Simulation summary

Within mBJ, a neutral Ga vacancy (site 2 of 2) in GaAl2N3 (Cm) (36-atom cell) is found to have a M_tot per cell of 3 Bohr magnetons and a maximum local spin moment of 0.516 Bohr magnetons.
A neutral C interstitial in CSi3 (P3m1) (36-atom cell) was studied in DFT (r2SCAN), where its largest host-atom relaxation distance equals 1.188 angstrom.
A neutral H interstitial defect in α-cristobalite O2Si (P43212) (24-atom supercell) was studied in DFT (PBEsol), where its M_tot per cell equals 1 Bohr magnetons.
Within SevenNet-l3i5 (machine-learned potential), a neutral O interstitial defect in CuS2 (Pa-3) (supercell of 24 atoms, under sulfur-rich conditions) is found to have an E_f of -0.3 eV.
GePbSi (Cm) was studied in MACE-MPA-0 (machine-learned potential), where its volume equals 28 A^3/atom.
L10 PdPt was studied in DFT (PBEsol), where its volume equals 15 A^3/atom.
Within AM05, a neutral Li-on-Ge antisite in B4GeLi (Pmmm) (24-atom supercell) is found to have a D(E) averaged from about 0.4 eV below to about 0.4 eV above E_F of 0.251 states/eV per atom.
Within PBE+D4+U, rocksalt EuO (remark: doubtful) is found to have a D(E) averaged from about 0.4 eV below to about 0.4 eV above E_F of 0.134 states/eV per atom and a spin polarization near the Fermi level of 96.16 %.
Within PET-OMat-S+D3(BJ) (machine-learned potential), AlInN4ScY (P2/m) is found to have a bulk modulus of 187 GPa.
Within SevenNet-0 (machine-learned potential), L12 AlPt3 (111) (8.9 Å thick film) is found to have a surface energy γ of 1.3 J m-2.
Fe2Ni3 (100) (C2/m) (3.6 Å thick film) was studied in DFT (PBEsol), where its net spin moment equals 1.6 Bohr magnetons per atom.
Within DFT (PBEsol), a Ti-on-Al substitution in AlGaSb2 (R3m) (1 of 7 replaced) is found to have a M_tot per cell of 0.973 Bohr magnetons and a maximum local spin moment of 0.736 Bohr magnetons.
Within WC, HfNbSi8Ti2Zr4 (Pm) (remark: doubtful: it includes the strain energy of another functional's geometry) is found to have an energy of mixing ΔE_mix (reference states: HfZr2TiSi4 and NbZr2TiSi4, both in space group Pm) of -4.373 meV per atom.
As substituting for Si in LaCu2Si2 (I4/mmm) (1 in 10) was studied in PET-OMat-S (machine-learned potential), where its substitutional energy equals -0.3 eV.
Within MACE-MPA-0+D3(BJ) (machine-learned potential), a free-standing 2D crystal of Hf3S4Se2 (Cm) (1-layer slab) is found to have an enthalpy of formation of -1.5 eV per atom.
Within DFT (PBEsol), a neutral Sb-on-Sn antisite (site 3 of 3) in Ag10Cu2Sn3Sb (Pm) (32-atom cell) is found to have a D(E) averaged from about 0.4 eV below to about 0.4 eV above E_F of 0.242 states/eV per atom.